Simulation summary

1. potassium azide (KN3) in P4/mmm, #123: GGA-PBEsol lowest optical phonon at the zone centre (negative if imaginary) 87.31 cm⁻¹, mean electronic relative permittivity 2.488, long-wavelength refractive index (mean over directions) 1.577, birefringence (extraordinary less ordinary index) 0.424 [observed: KN3 (I4/mcm): electronic permittivity 2.3, size of the birefringence 0.14 (at 589 nm, approximate value)]
2. CaAgCsTe2 in I-4m2, #119: BLYP mean electronic relative permittivity 5.431, long-wavelength refractive index (mean over directions) 2.331, birefringence (extraordinary less ordinary index) -0.161
3. SrCa3Au2Sb2 in P-4m2: GGA-PBEsol (remark: doubtful: the gap is so narrow that the bands may be inverted) hole mass (harmonic mean over directions) 0.076 m_e
4. Al4C2SSe in I-4, +5.4% shear strain between [100] and [001]: HSE calculated smallest direct gap 2.130 eV
5. Al2B2P3As in P3m1, #156: GGA-PBEsol formation energy -0.14 eV/atom
6. In7N2P5 in R3m: HSE (remark: doubtful: it includes the strain energy of another functional's geometry) formation energy -0.07 eV/atom
7. In2Zn6N in Fm-3m, #225: GGA-PBEsol volume 15.4 Å³/atom
8. V2Se3 in R-3c, #167: GGA-PBEsol (remark: not the ground state; doubtful) elastic constant C33 165.6 GPa, elastic constant C44 101.0 GPa, Poisson's ratio (Hill average) 0.345